Computed values

formula	system	functional	remark	result
gas-phase reaction MoOCl4 + SiH(OSiH3)3 → MoO(Si(OSiH3)3)Cl3 + HCl	second reactant: a molecular model of a hydride; surface modeled: silica	PBE0-D3(BJ)//ωB97X-D3(BJ)	not checked against measurements; a species has a lower, rearranged form	reaction enthalpy at 298 K 21.0 kJ/mol
corundum (Al2O3)	Mg atom occupying an Al lattice site (MgAl), lowest-energy structure taken separately for each charge	HSE	the supercell may bias an open shell's anisotropy; it may have changed its form; not checked against measurements	change in formation energy at -2% biaxial strain in the (001) plane (charge +1, Fermi level at the valence band top) 362 meV